Simulation summary

Within HSE06, Pt_Ga in alpha-GaN (charge -1, spin 1, about C3v symmetry, nucleus: Pt with 4 N at 2.09 to 2.18 Å, part of the defect and with the most spin) (remark: transition-metal guests' couplings missed their lab check; much of the isotropic part may be the PAW potential's error; the orbital term is left out, and may be large) is found to have a principal component of A(¹⁹⁵Pt) with the smallest absolute value of -491 MHz, a principal component of A(¹⁹⁵Pt) with the middle absolute value of -491 MHz, a ¹⁹⁵Pt principal hyperfine coupling constant (largest in magnitude) of -741 MHz and a core-polarisation contribution to the ¹⁹⁵Pt Fermi-contact hyperfine constant of -980 MHz.